Relaxed structures from a DFT study of these cases:
- tricarbonyl(2,3-dimethylbutadiene)ruthenium adsorbed on amorphous Si3N4 with 4.3 F and 4.3 NH per nm²
- the reaction Ru(dmbd)(CO)3 → Ru(dmbd)(CO)2* + CO (Ru(dmbd)(CO)3 = tricarbonyl(2,3-dimethylbutadiene)ruthenium) on amorphous Si3N4 with 4.3 F and 4.3 NH per nm²
- the reaction N-H* + Ru(dmbd)(CO)3 → N-Ru(CO)3(dmbd·H)* (Ru(dmbd)(CO)3 = tricarbonyl(2,3-dimethylbutadiene)ruthenium) on amorphous Si3N4 with 4.3 F and 4.3 NH per nm²
- the reaction Ru(dmbd)(CO)3 → RuC9H10O3* (in which the surface's Si-N bond parts; Ru(dmbd)(CO)3 = tricarbonyl(2,3-dimethylbutadiene)ruthenium) on amorphous Si3N4 with 4.3 F and 4.3 NH per nm²

They can include metastable forms and reference structures, such as a clean host or a free molecule. Learned potentials proposed many of the starting structures, and made any amorphous part.

A slab (C9F5H28N41O3RuSi31), relaxed in r2SCAN+rVV10 with the first 39 atoms held:
118
Lattice="10.7284 0 0 0.5929 10.8538 0 0 0 30" pbc="T T F"
H 2.188 4.547 6
H 5.754 2.33 6.18
H 10.494 4.26 6.169
H 3.997 7.335 6.398
H 6.981 8.052 6.418
H 3.483 2.948 6.589
H 6.258 10.457 6.727
H 5.228 4.858 6.786
Si 1.007 4.578 6.898
H 1.956 8.568 7.009
H 10.335 1.802 7.178
N 3.734 6.919 7.282
Si 5.192 1.868 7.478
N 3.711 2.662 7.536
N 8.811 6.255 7.483
H 2.967 10.382 7.474
N 5.474 0.144 7.553
H 8.732 0.884 7.606
H 11.187 8.916 7.608
N 0.959 6.191 7.706
Si 7.428 7.49 7.714
N 8.138 0.096 7.828
Si 4.791 5.75 7.882
Si 2.231 7.385 7.867
N 10.335 8.554 8.019
N 1.193 3.546 8.275
Si 10.277 6.88 8.401
N 3.258 10.443 8.433
Si 10.619 2.415 8.501
N 6.178 6.616 8.522
Si 6.696 0.455 8.708
N 6.376 2.136 8.839
Si 2.89 3.427 8.774
Si 9.291 9.658 8.783
Si 8.696 4.95 8.914
N 7.897 8.588 8.904
N 9.094 3.269 8.985
N 3.942 4.813 9.137
N 2.371 7.853 9.543
Si 2.267 0.8 9.615
N 0.542 1.138 9.559
Si 3.479 9.263 9.638
Si 7.495 3.034 9.814
N 9.796 5.959 9.793
N 7.267 4.739 9.88
N 3.084 2.271 10.003
N 4.978 8.641 10.031
Si 6.638 8.917 10.036
Si 6.421 6.2 10.212
N 7.101 10.532 10.349
N 9.638 10.511 10.314
Si 3.919 5.102 10.826
N 3.43 10.57 10.807
Si 10.53 0.235 10.883
Si 1.944 7.082 11.115
N 7.062 7.58 11.067
N 5.009 6.294 11.24
N 2.29 5.345 11.277
N 7.784 2.454 11.42
Si 10.015 5.756 11.462
Si 8.425 10.323 11.52
Si 3.655 2.456 11.632
N 4.636 3.808 11.645
Si 4.68 7.944 11.637
N 0.972 9.65 11.576
N 10.491 4.107 11.83
N 11.09 7.058 11.764
N 4.746 1.272 12.224
Si 9.422 2.736 12.229
N 3.024 7.998 12.15
N 10.477 1.344 12.25
Si 1.425 4.241 12.33
Si 4.374 10.708 12.263
N 8.951 8.863 12.397
Si 6.464 1.752 12.484
N 8.684 6.007 12.518
Si 7.918 7.509 12.507
Si 10.642 8.578 12.481
N 2.202 2.705 12.566
H 4.987 4.096 12.551
N 5.271 9.274 12.616
N 7.372 0.387 12.886
Si 2.111 9.367 12.864
Si 1.266 1.39 13.194
H 8.654 5.415 13.338
N 2.927 10.844 13.311
H 5.529 9.128 13.584
F 6.312 2.78 13.693
F 8.988 3.027 13.736
F 1.413 4.917 13.777
F 7.019 7.547 13.833
H 8.001 10.786 13.785
N 0.871 8.805 13.902
H 9.722 7.242 14.634
F 0.791 1.743 14.67
H 1.671 7.164 15.429
H 8.237 5.197 15.732
C 9.815 7.36 15.718
O 8.769 0.13 15.792
H 2.648 5.826 15.784
C 10.154 10.162 15.881
Ru 0.646 8.802 15.967
H 8.841 7.704 16.075
C 1.855 6.422 16.247
H 1.573 3.672 16.287
C 10.126 6.02 16.33
C 2.23 9.978 16.289
C 0.647 5.577 16.543
C 8.89 5.213 16.611
O 3.066 10.645 16.677
H 9.092 4.181 16.887
C 1.021 4.222 17.056
H 2.294 6.873 17.14
H 10.896 3.616 17.347
H 8.307 5.678 17.413
C 11.064 8.592 17.825
H 1.687 4.308 17.921
O 10.836 8.454 18.937

A slab (C9F5H28N41O3RuSi31), relaxed in r2SCAN+rVV10 with the first 39 atoms held:
118
Lattice="10.7284 0 0 0.5929 10.8538 0 0 0 30" pbc="T T F"
H 2.188 4.547 6
H 5.754 2.33 6.18
H 10.494 4.26 6.169
H 3.997 7.335 6.398
H 6.981 8.052 6.418
H 3.483 2.948 6.589
H 6.258 10.457 6.727
H 5.228 4.858 6.786
Si 1.007 4.578 6.898
H 1.956 8.568 7.009
H 10.335 1.802 7.178
N 3.734 6.919 7.282
Si 5.192 1.868 7.478
N 3.711 2.662 7.536
N 8.811 6.255 7.483
H 2.967 10.382 7.474
N 5.474 0.144 7.553
H 8.732 0.884 7.606
H 11.187 8.916 7.608
N 0.959 6.191 7.706
Si 7.428 7.49 7.714
N 8.138 0.096 7.828
Si 4.791 5.75 7.882
Si 2.231 7.385 7.867
N 10.335 8.554 8.019
N 1.193 3.546 8.275
Si 10.277 6.88 8.401
N 3.258 10.443 8.433
Si 10.619 2.415 8.501
N 6.178 6.616 8.522
Si 6.696 0.455 8.708
N 6.376 2.136 8.839
Si 2.89 3.427 8.774
Si 9.291 9.658 8.783
Si 8.696 4.95 8.914
N 7.897 8.588 8.904
N 9.094 3.269 8.985
N 3.942 4.813 9.137
N 2.371 7.853 9.543
Si 2.266 0.8 9.613
N 0.542 1.137 9.562
Si 3.477 9.265 9.643
Si 7.495 3.034 9.811
N 9.797 5.964 9.795
N 7.269 4.741 9.884
N 3.093 2.267 9.993
N 4.978 8.643 10.033
Si 6.638 8.918 10.037
Si 6.421 6.201 10.213
N 7.105 10.531 10.346
N 9.644 10.503 10.315
Si 3.918 5.103 10.827
N 3.425 10.575 10.81
Si 10.534 0.228 10.889
Si 1.941 7.09 11.117
N 7.063 7.581 11.071
N 5.008 6.295 11.243
N 2.29 5.347 11.287
N 7.784 2.45 11.414
Si 10.017 5.757 11.465
Si 8.429 10.323 11.519
Si 3.661 2.449 11.619
N 4.637 3.805 11.64
Si 4.676 7.947 11.639
N 0.973 9.648 11.599
N 10.487 4.101 11.813
N 11.092 7.056 11.785
N 3.021 8.01 12.142
N 4.747 1.267 12.22
N 10.473 1.341 12.25
Si 9.42 2.731 12.221
Si 1.422 4.218 12.311
Si 4.366 10.706 12.268
N 8.952 8.863 12.407
Si 6.462 1.75 12.475
N 2.202 2.687 12.536
H 4.982 4.088 12.55
N 8.701 6.018 12.538
Si 7.921 7.511 12.511
Si 10.646 8.584 12.509
N 5.27 9.274 12.62
N 7.378 0.393 12.881
Si 2.102 9.364 12.903
Si 1.265 1.39 13.191
H 8.585 5.369 13.303
N 2.927 10.844 13.325
H 5.542 9.131 13.584
F 6.309 2.782 13.681
F 8.982 3.04 13.724
F 1.397 4.829 13.788
F 7.031 7.548 13.845
H 7.931 10.755 13.759
N 0.86 8.814 13.939
H 2.358 6.829 14.314
H 10.921 6.587 14.561
F 0.785 1.789 14.65
H 3.593 7.871 15.027
C 2.953 7.001 15.199
H 3.618 6.138 15.338
C 10.623 6.596 15.597
O 8.488 10.088 15.629
C 9.517 9.589 15.686
H 9.642 6.191 15.818
Ru 11.177 8.713 16.061
C 1.683 10.171 16.379
C 2.14 7.175 16.451
C 0.866 6.544 16.62
O 1.882 0.071 16.699
H 3.809 8.094 17.43
C 3.023 7.374 17.663
H 0.772 4.891 17.905
C 0.461 5.94 17.937
H 3.519 6.435 17.932
C 10.688 8.784 17.868
H 10.108 5.959 18.072
H 2.49 7.737 18.541
H 0.935 6.392 18.804
O 10.366 8.894 18.963

A slab (C9F5H28N41O3RuSi31), relaxed in r2SCAN+rVV10 with the first 39 atoms held:
118
Lattice="10.7284 0 0 0.5929 10.8538 0 0 0 30" pbc="T T F"
H 2.188 4.547 6
H 5.754 2.33 6.18
H 10.494 4.26 6.169
H 3.997 7.335 6.398
H 6.981 8.052 6.418
H 3.483 2.948 6.589
H 6.258 10.457 6.727
H 5.228 4.858 6.786
Si 1.007 4.578 6.898
H 1.956 8.568 7.009
H 10.335 1.802 7.178
N 3.734 6.919 7.282
Si 5.192 1.868 7.478
N 3.711 2.662 7.536
N 8.811 6.255 7.483
H 2.967 10.382 7.474
N 5.474 0.144 7.553
H 8.732 0.884 7.606
H 11.187 8.916 7.608
N 0.959 6.191 7.706
Si 7.428 7.49 7.714
N 8.138 0.096 7.828
Si 4.791 5.75 7.882
Si 2.231 7.385 7.867
N 10.335 8.554 8.019
N 1.193 3.546 8.275
Si 10.277 6.88 8.401
N 3.258 10.443 8.433
Si 10.619 2.415 8.501
N 6.178 6.616 8.522
Si 6.696 0.455 8.708
N 6.376 2.136 8.839
Si 2.89 3.427 8.774
Si 9.291 9.658 8.783
Si 8.696 4.95 8.914
N 7.897 8.588 8.904
N 9.094 3.269 8.985
N 3.942 4.813 9.137
N 2.371 7.853 9.543
Si 2.243 0.801 9.617
N 0.524 1.117 9.593
Si 3.472 9.266 9.636
Si 7.499 3.032 9.812
N 9.789 5.974 9.8
N 7.265 4.736 9.874
N 3.075 2.269 10.002
N 4.981 8.676 10.015
Si 6.641 8.919 10.024
Si 6.399 6.182 10.199
N 7.127 10.533 10.331
N 9.707 10.435 10.354
Si 3.899 5.114 10.823
N 3.362 10.556 10.818
Si 10.546 0.224 11.005
Si 1.943 7.103 11.117
N 7.009 7.566 11.051
N 4.985 6.304 11.214
N 2.276 5.374 11.276
N 7.805 2.45 11.407
Si 10.01 5.776 11.473
Si 8.418 10.326 11.511
Si 3.663 2.481 11.625
N 4.639 3.832 11.634
Si 4.708 7.957 11.613
N 10.496 4.137 11.833
N 11.089 7.1 11.769
N 0.868 9.7 12.048
N 3.04 8.037 12.089
N 4.775 1.287 12.163
Si 9.435 2.771 12.24
Si 4.394 10.741 12.239
N 10.514 1.406 12.276
Si 1.426 4.275 12.349
N 8.834 8.849 12.335
Si 6.486 1.769 12.475
H 4.973 4.12 12.548
N 8.683 6.028 12.536
Si 7.842 7.486 12.497
N 2.229 2.756 12.576
Si 10.482 8.509 12.565
N 5.269 9.293 12.605
N 7.396 0.404 12.881
Si 2.278 9.364 12.97
Si 1.311 1.442 13.23
N 2.403 0.063 13.306
H 8.721 5.498 13.403
H 5.495 9.148 13.583
F 6.301 2.798 13.669
F 8.966 3.052 13.728
F 1.386 4.978 13.775
F 6.956 7.515 13.825
H 7.97 10.769 13.764
N 10.558 8.282 14.3
O 2.001 8.676 14.444
F 0.839 1.796 14.692
H 3.628 5.526 14.798
H 4.073 7.238 14.796
H 9.723 7.958 14.77
C 0.947 8.106 15.05
C 4.031 6.335 15.408
O 9.531 5.449 15.685
H 5.059 6.076 15.685
H 2.528 4.044 15.772
C 10.407 6.03 16.177
C 3.221 6.59 16.646
H 3.476 8.725 16.586
Ru 1.076 7.127 16.788
C 2.523 4.126 16.857
H 1.641 3.605 17.231
H 3.402 3.6 17.243
C 3.097 7.912 17.196
C 2.537 5.546 17.343
C 10.782 8.331 17.846
H 3.211 8.069 18.262
C 1.815 5.922 18.517
O 10.161 9.046 18.496
H 1.179 5.166 18.962
H 2.249 6.615 19.226
